First-principles data

| crystal | case | method | remark | result |
|---|---|---|---|---|
| solid Ta(C8H16N2)(C5Me5)(NHtBu) (C8H16N2 has SMILES C=C([N-]C(C)C)[N-]C(C)C) | molecular crystal, space group P21/c, 4 formula units per primitive cell | r2SCAN-D4//rev-vdW-DF2 | the same calculation in rev-vdW-DF2 missed its lab check on differences between like compounds | electronic sublimation energy (no vibrational corrections) 116.6 kJ/mol; heat of sublimation at 298 K (approximated as static energy − 2RT) 111.7 kJ/mol; D4 contribution to ΔE<sub>sub</sub> (static) 81.0 kJ/mol |
| solid Os(C5Me5)(C10H11) (C10H11 has SMILES [CH2-]C(C)=Cc1ccccc1) | molecular crystal, space group P21/c, 4 formula units per primitive cell, hypothetical packing copied from the Ru analogue | r2SCAN-D4//rev-vdW-DF2 | the same calculation in rev-vdW-DF2 missed its lab check on differences between like compounds | electronic sublimation energy (no vibrational corrections) 108.0 kJ/mol; heat of sublimation at 298 K (approximated as static energy − 2RT) 103.0 kJ/mol; D4 contribution to ΔE<sub>sub</sub> (static) 76.7 kJ/mol |
| solid Fe(C13H21)(P5) (C13H21 has SMILES CC(C)(C)c1cc[c-](C(C)(C)C)c1) | molecular crystal, space group Pca21, 4 formula units per primitive cell, an ordered model of a disordered crystal | r2SCAN-D4//rev-vdW-DF2 | the same calculation in rev-vdW-DF2 missed its lab check on differences between like compounds | electronic sublimation energy (no vibrational corrections) 108.1 kJ/mol; heat of sublimation at 298 K (approximated as static energy − 2RT) 103.2 kJ/mol; D4 contribution to ΔE<sub>sub</sub> (static) 79.0 kJ/mol |
| sublimation Mg2(NiPr2)2(tBu)2(s) → Mg2(NiPr2)2(tBu)2(g) | molecular crystal, space group P21/c, 4 formula units per primitive cell | rev-vdW-DF2 | this method missed its lab check on differences between like compounds; this functional's sublimation energies depend on the pseudopotentials | electronic sublimation energy (no vibrational corrections) 136.5 kJ/mol; heat of sublimation at 298 K (approximated as static energy − 2RT) 131.5 kJ/mol; energy cost of breaking up the lattice into free molecules without geometry relaxation 143.2 kJ/mol; energy of the gas-phase optimised molecule relative to the isolated molecule in its crystal conformation -6.8 kJ/mol |
| solid Fe(C8H10O4)(CO)3 (C8H10O4 has SMILES C=C(C(=C)C(=O)OC)C(=O)OC) | molecular crystal, space group P21/c, 4 formula units per primitive cell | r2SCAN+rVV10//rev-vdW-DF2 | the same calculation in rev-vdW-DF2 missed its lab check on differences between like compounds | electronic sublimation energy (no vibrational corrections) 122.9 kJ/mol; solid-to-gas enthalpy change at 298 K 116.7 kJ/mol |
| solid C8H20O2Si (SMILES CC(C)(C)[Si](O)(O)C(C)(C)C) | molecular crystal, space group C2/c, 8 formula units per primitive cell | rev-vdW-DF2 | this method missed its lab check on differences between like compounds; this functional's sublimation energies depend on the pseudopotentials | electronic sublimation energy (no vibrational corrections) 115.2 kJ/mol; heat of sublimation at 298 K (approximated as static energy − 2RT) 110.2 kJ/mol; energy cost of breaking up the lattice into free molecules without geometry relaxation 131.3 kJ/mol; energy of the gas-phase optimised molecule relative to the isolated molecule in its crystal conformation -16.1 kJ/mol |
| solid Nb2Sr(dmae)2(C2H6O)2(OEt)10 (C2H6O has SMILES CCO) | molecular crystal, space group Pbcn, 4 formula units per primitive cell, an ordered model of a disordered crystal | PBE0-D4//rev-vdW-DF2 | the same calculation in rev-vdW-DF2 missed its lab check on differences between like compounds | electronic sublimation energy (no vibrational corrections) 146.2 kJ/mol; heat of sublimation at 298 K (approximated as static energy − 2RT) 141.2 kJ/mol; D4 contribution to ΔE<sub>sub</sub> (static) 192.2 kJ/mol |
| solid Co(C7H9N)2(hfac)2 (C7H9N has SMILES CCc1ccncc1) | molecular crystal, space group P21/c, 2 formula units per primitive cell, an ordered model of a disordered crystal | r2SCAN+rVV10//rev-vdW-DF2 | the same calculation in rev-vdW-DF2 missed its lab check on differences between like compounds | electronic sublimation energy (no vibrational corrections) 189.1 kJ/mol; heat of sublimation at 298 K (approximated as static energy − 2RT) 184.2 kJ/mol |
| sublimation In2(C7H16NO2)2(Me)4(s) → In2(C7H16NO2)2(Me)4(g) (C7H16NO2 has SMILES COCCNCC(C)(C)[O-]) | molecular crystal, space group P-1, 2 formula units per primitive cell, hypothetical packing copied from the Al analogue | r2SCAN-D4//rev-vdW-DF2 | the same calculation in rev-vdW-DF2 missed its lab check on differences between like compounds | electronic sublimation energy (no vibrational corrections) 135.7 kJ/mol; heat of sublimation at 298 K (approximated as static energy − 2RT) 130.7 kJ/mol; D4 contribution to ΔE<sub>sub</sub> (static) 90.2 kJ/mol |
| solid Ga(C13H25N2)(C4H9)2 (C13H25N2 has SMILES CC(=CC(C)=NC(C)(C)C)[N-]C(C)(C)C, C4H9 has SMILES [CH2-]C(C)C) | molecular crystal, space group P21/c, 4 formula units per primitive cell, hypothetical packing copied from the Al analogue | r2SCAN+rVV10//rev-vdW-DF2 | the same calculation in rev-vdW-DF2 missed its lab check on differences between like compounds | electronic sublimation energy (no vibrational corrections) 138.9 kJ/mol; heat of sublimation at 298 K (approximated as static energy − 2RT) 133.9 kJ/mol |
| sublimation Ti2(C7H12N3)4(NtBu)2(s) → Ti2(C7H12N3)4(NtBu)2(g) (C7H12N3 has SMILES C1CN=C2[N-]CCCN2C1) | molecular crystal, space group Pbca, 4 formula units per primitive cell | rev-vdW-DF2 | this method missed its lab check on differences between like compounds; this functional's sublimation energies depend on the pseudopotentials | electronic sublimation energy (no vibrational corrections) 224.4 kJ/mol; heat of sublimation at 298 K (approximated as static energy − 2RT) 219.5 kJ/mol; energy cost of breaking up the lattice into free molecules without geometry relaxation 232.3 kJ/mol; energy of the gas-phase optimised molecule relative to the isolated molecule in its crystal conformation -7.8 kJ/mol |
| solid Ce(C13H23)3 (C13H23 has SMILES C=C(C=C([CH2-])C(C)(C)C)C(C)(C)C) | molecular crystal, space group P-1, 2 formula units per primitive cell | PBE0-D4//rev-vdW-DF2 | the same calculation in rev-vdW-DF2 missed its lab check on differences between like compounds | electronic sublimation energy (no vibrational corrections) 137.7 kJ/mol; heat of sublimation at 298 K (approximated as static energy − 2RT) 132.7 kJ/mol; D4 contribution to ΔE<sub>sub</sub> (static) 169.4 kJ/mol |